DFT results

At the DFT (r2SCAN) level, the (001) facet of wolframite-type FeMoO4 (space group #13) (4.9 Å thick film) shows a CBM depth below vacuum of 4.90 eV.

At the hybrid DFT (HSE06) level, the (100) facet of At2Cl2Cs2Sn (space group #139) (13.9 Å thick film) shows a CBM depth below vacuum of 2.65 eV.

According to rVV10, a sheet of NiO2 (space group R-3m) (1 layer) has a CBM depth below vacuum of 7.03 eV.

At the hybrid DFT (HSE06) level, the (110) facet of Ag2O3 (space group #43) (12.1 Å thick film) shows a CBM depth below vacuum of 6.14 eV.

According to HISS, the (11-20) surface of PdNiF6 (space group R-3) (12.3 Å film) has a CBM depth below vacuum of 7.25 eV.

According to LAK, the (100) facet of BH4K (space group #137) (11.6 Å thick film) has a CBM depth below vacuum of 0.80 eV.

Experimentally, O2Ti (rutile, P42/mnm) has an electron affinity of 3.9 eV (approximate). According to DFT-PBEsol, the (100) facet of ramsdellite O2Ti (18.8 Å thick film) has a CBM depth below vacuum of 5.32 eV.

At the hybrid DFT (HSE06) level, an atomically thin sheet of BSe shows a CBM depth below vacuum of 2.38 eV.

At the hybrid DFT (HSE06) level, the (010) facet of Te3Y2 (space group #70) (12.1 Å thick film) shows a CBM depth below vacuum of 3.98 eV.

At the DFT (r2SCAN) level, the (100) facet of ordered Ga0.6Al0.4P (space group #44) (5.8 Å thick film) shows a CBM depth below vacuum of 5.01 eV.

According to WC, the (010) facet of Al2In3N2P3 (space group #44) (7.7 Å thick film) has a CBM depth below vacuum of 4.23 eV.

According to mBEEF, an atomically thin sheet of OSSb2Se (space group #12) (2-layer slab) has a CBM depth below vacuum of 3.75 eV.

At the DFT (r2SCAN) level, the (100) facet of Br5InTl4 (space group #87) (5.2 Å thick film) shows a CBM depth below vacuum of 2.69 eV.

At the DFT (r2SCAN) level, a (10-10)-cut slab of CrI6LiRb2 (thickness t ≈ 14 Å (ordered-cell indices), Cl substitution at the outermost I sites) shows a CBM depth below vacuum of 3.94 eV.

At the DFT (r2SCAN) level, the (010) facet of AuCsSe3 (space group #15) (13.1 Å thick film) shows a CBM depth below vacuum of 3.76 eV.

At the DFT (r2SCAN) level, the (11-20) facet of HgSe2TeZn2 (space group #156) (4.2 Å thick film) shows a CBM depth below vacuum of 3.59 eV.

At the hybrid DFT (HSE06) level, the (11-20) facet of CdIn4P4Se (space group #160) (8.4 Å thick film) shows a CBM depth below vacuum of 3.81 eV.

At the DFT (r2SCAN) level, the (110) facet of Bi2MgSr2 (space group #36) (9.4 Å thick film) shows a CBM depth below vacuum of 2.38 eV.

According to hybrid DFT (HSE06), the (110) facet of CdF6MgRb2 (space group #225) (6.0 Å thick film) has a CBM depth below vacuum of 2.90 eV.

At the HISS level, the (100) surface of MgLaNO (space group Pca21) (5.7 Å film) shows a CBM depth below vacuum of 1.38 eV.

At the r2SCAN+rVV10 level, the (110) surface of MgZrNi2Bi2 (space group I-42d) (8.7 Å film) shows a CBM depth below vacuum of 3.92 eV.

At the DFT (LDA) level, the (11-20) facet of Cd3HgS2Se2 (space group #160) (10.5 Å thick film) shows a CBM depth below vacuum of 4.82 eV.

At the GAM level, the (100) surface of Ca4BiTe2Br (space group I4/mmm) (9.4 Å film) shows a CBM depth below vacuum of 2.64 eV.

According to PBEsol+D3, the (010) facet of As3GaIn3P (space group #8) (10.5 Å thick film) has a CBM depth below vacuum of 4.05 eV.